Computed values

| Compound | Space group | Functional | min. NN distance for Cu [Å] |
|---|---|---|---|
| CuS | C2/m | r2SCAN | 2.243 |